First-principles data

polar o-Hf0.5Zr0.5O2 with 6.25% of the cations replaced by Ge (Hf15Zr15Ge2O64 SQS (one configuration), (111) film strained biaxially by 0%, collective polarization reversal, o-t-o path) was studied in HSE06 on r2SCAN+rVV10 geometries, where its calculated E_gap (at the transition state) equals 5.74 eV.
tetragonal P42/nmc ZrO2 containing 12.5 Y atoms per 100 cation sites and 3.12 compensating vacancies per 100 O sites (dopants successively filling adjacent cation sheets normal to the polar phase's [010] direction) (unstrained Zr28Y4O62 supercell) was studied in hybrid DFT (HSE06) (remark: not checked against measurements; the tetragonal cell is distorted, and is tetragonal only on average), where its calculated E_gap (counting any defect levels) equals 5.53 eV.